First-principles data

We ran rMS-RPBEl on a (10-10)-oriented BiMg5 surface (P-62m, no. 189) (19.2 Å film) (remark: doubtful: it includes the strain energy of another functional's geometry) and found that its specific surface energy is 0.70 J m-2.
We ran HISS on a (110)-oriented CoIrMo2 surface (P4/mmm, no. 123) (5.7 Å film) (remark: doubtful: it includes the strain energy of another functional's geometry) and found that its specific surface energy is 3.72 J m-2.
When a (101)-oriented Au2SiTe4 surface (I-42m, no. 121) (15.6 Å film) is calculated with vdW-DF3-opt2 (remark: doubtful: it includes the strain energy of another functional's geometry), the specific surface energy is 0.34 J m-2.
When a (11-20)-oriented CuCo3 surface (R-3m, no. 166) (7.4 Å film) is calculated with r²SCAN, the specific surface energy is 2.42 J m-2.